Computed values

1. orthorhombic CaO3 (Aea2), (100) slab: r²SCAN ionization potential (IP) 4.89 eV
2. cubic CaO (quicklime) (Pm-3m), (221) slab: r²SCAN ionization potential (IP) 3.99 eV
3. Rb3DyO3 (C2/m), (11-1) surface: r2SCAN+rVV10 (remark: 4f levels left out) ionization potential (IP) 3.15 eV
4. monoclinic AgCdInS3 (Cc), (010) slab: r2SCAN+rVV10 ionization potential (IP) 5.97 eV
5. larnite (dicalcium silicate), (10-1) slab: r²SCAN ionization potential (IP) 6.10 eV
6. Sc3AlO6 (Ia-3), (111) surface: r²SCAN ionization potential (IP) 6.37 eV
7. rhombohedral Sr3(BO3)2 (strontium orthoborate) (R-3c), (0001) slab: r²SCAN ionization potential (IP) 4.74 eV
8. alpha-AlF3 (R-3c), (01-12) surface: r²SCAN ionization potential (IP) 10.03 eV
9. orthorhombic Y2SeS2 (Immm), (011) slab: r²SCAN ionization potential (IP) 6.22 eV
10. monoclinic K2AgF4 (potassium tetrafluoroargentate(II)) (P21/c), (10-2) slab: r²SCAN ionization potential (IP) 5.25 eV
11. trigonal BaMg2P2 (P-3m1), (10-11) slab: r2SCAN+rVV10 ionization potential (IP) 3.79 eV
12. wurtzite-stannite Cu2CdSiS4, (010) slab: r2SCAN+rVV10 ionization potential (IP) 5.32 eV